Simulation summary

Ru diffusion along the coincidence interface of Rh(111) with Al-terminated α-Al2O3(0001), matched at 3:1 surface cells, rotated by 30°, Al2O3 strained by -2.2% and -2.2%
functional: r²SCAN
remark: this method missed its lab check; an idealized interface; not relaxed in its magnetic state; the cell's two interfaces act on each other across the thin layer
energy of the pair of substitutional Ru and a vacancy on Rh sites above the most stable state of Ru there: 1.04 eV